DFT results

According to GGA-PBEsol, a Ga substitutional on Si in tetragonal TaSiAs (P4/nmm) (under +1% of biaxial strain in the (001) plane, 1 in 8) has an electronic density of states near the Fermi level (within about 0.4 eV) of 0.249 states/eV per atom.
According to GGA-PBE, orthorhombic Li2CdGeO4 (C2221) has a unit-cell parameter a of 7.686 Å, a cell length b of 8.201 Å and a cell length c of 6.530 Å.
At the r²SCAN level, a neutral missing O atom (next to 1 Cu and 1 Sn) in monoclinic Cu2Cd3Sn3O8 (C2) (32-atom cell) shows a mean outward NN displacement Δr around the defect of -0.344 Å and a displacement d_max of the most displaced host atom of 0.589 Å.
At the GGA-PBE level, tetragonal SrCu2Sb2 (P4/nmm) shows an electronic density of states near the Fermi level (within about 0.4 eV) of 0.263 states/eV per atom.
At the GGA-PBEsol level, a vanadium substitutional on Ta in rhombohedral TiTaC2 (R-3m) (1 in 7) shows an electronic density of states near the Fermi level (within about 0.4 eV) of 0.313 states/eV per atom.
According to GGA-PBEsol, the (100) face of rutile-type CrO2 (6.6 Å film) has a vacuum work function of 6.04 eV.
At the LDA level, an As substitutional on Se (2-fold site) in monoclinic LiPSe2 (Cc) (under +2.4% of biaxial strain in the (100) plane (on the ordered crystal's own axes), 1 in 16) (remark: doubtful: the moment doesn't fit the electron count, so bands are partly filled on this k-mesh) shows a calculated widest band gap in the vicinity of the Fermi level of 0.621 eV and a calculated occupied-unoccupied gap of 0.000 eV.
According to r2SCAN+rVV10, cubic NbCoPb (F-43m) (remark: doubtful: it includes the strain energy of another functional's geometry) has an E_f of 0.03 eV per atom.